Calculations on a 4-atom Ta cluster on bare cubic TaN(100), distorted (lowest form found, unreacted with the surface) with r²SCAN+rVV10 (remark: this method missed its lab check; rests on an intact structure that is metastable against reacting with the surface; the slab's magnetism may be an artefact; a soft, vacancy-free slab, unlike the real crystal) yield a binding energy per atom against isolated adatoms (positive if bound) of 1.69 eV, an energy per atom relative to the bulk metal of 1.52 eV, a binding energy per atom against free atoms (positive if bound) of 6.79 eV and an energy to split into adsorbed clusters of 2 and 2 atoms of 3.10 eV.

Calculations on Ag_6 on NH-terminated TiN(111), NH filling every site of the next N layer (lowest form found, unreacted with the surface) with RPBE (remark: the same calculation in r2SCAN+rVV10 missed its lab check; a larger cell may hold a lower, longer shape; a cluster changed between flat and heaped in this method; an idealized termination) yield a binding energy per atom against isolated adatoms (positive if bound) of 0.92 eV, an energy to detach one atom as an isolated adatom of 1.54 eV, an energy per atom relative to the bulk metal of 0.76 eV, a binding energy per atom against free atoms (positive if bound) of 1.25 eV, an energy to split into adsorbed clusters of 4 and 2 atoms of 1.69 eV and an energy to split into adsorbed clusters of 3 and 3 atoms of 1.84 eV.

With GGA-PBEsol, we obtain for Pt_3 on Si(100)-(2×1) fully terminated by H at one H per dimer atom (lowest form found, including any reaction with the surface) (remark: the same calculation in r2SCAN+rVV10 missed its lab check; may include a change of the surface itself; it reacts with the surface, and a lower structure may well be missing) a binding energy per atom against isolated adatoms (positive if bound) of 0.78 eV and an energy per atom relative to the bulk metal of 0.43 eV.

With r²SCAN+rVV10, we obtain for a 4-atom Ta cluster on monolayer WSe2 (lowest form found, unreacted with the surface) (remark: this method missed its lab check; rests on an intact structure that is metastable against reacting with the surface) a binding energy per atom against isolated adatoms (positive if bound) of 2.76 eV, an energy to detach one atom as an isolated adatom of 4.27 eV and an energy to split into adsorbed clusters of 2 and 2 atoms of 6.01 eV.

With r²SCAN+rVV10, we obtain for Pd_2/hydroxylated α-Al2O3(0001) with 15.3 μ-OH per nm² (lowest form found, unreacted with the surface) (remark: this method missed its lab check) a binding energy per atom against isolated adatoms (positive if bound) of 0.16 eV, an energy to detach one atom as an isolated adatom of 0.32 eV and a binding energy per atom against free atoms (positive if bound) of 1.54 eV.

With rev-vdW-DF2, we obtain for Au_2 cluster on monolayer MoS2 (lowest form found, unreacted with the surface) (remark: the same calculation in r2SCAN+rVV10 missed its lab check) a binding energy per atom against isolated adatoms (positive if bound) of 0.94 eV, an energy to detach one atom as an isolated adatom of 1.89 eV, an energy per atom relative to the bulk metal of 1.52 eV and a binding energy per atom against free atoms (positive if bound) of 1.85 eV.

Calculations on aluminum cluster (n = 4) on a bare GaN(10-10) substrate (lowest form found, unreacted with the surface) with rev-vdW-DF2 (remark: the same calculation in r2SCAN+rVV10 missed its lab check; the program warned about an electronic state) yield a binding energy per atom against isolated adatoms (positive if bound) of 0.54 eV, an energy to detach one atom as an isolated adatom of 1.00 eV, an energy per atom relative to the bulk metal of -0.09 eV, a binding energy per atom against free atoms (positive if bound) of 3.44 eV and an energy to split into adsorbed clusters of 2 and 2 atoms of 0.94 eV.

Calculations on a 4-atom Pd cluster on Ru(0001), with a quarter layer of O in hcp hollows (2×2) (lowest form found, unreacted with the surface) with RPBE (remark: the same calculation in r2SCAN+rVV10 missed its lab check; a larger cell may hold a lower, longer shape; rests on an intact structure that is metastable against reacting with the surface) yield a binding energy per atom against isolated adatoms (positive if bound) of 0.05 eV, an energy to detach one atom as an isolated adatom of 0.08 eV, a binding energy per atom against free atoms (positive if bound) of 2.68 eV and an energy to split into adsorbed clusters of 2 and 2 atoms of 0.37 eV.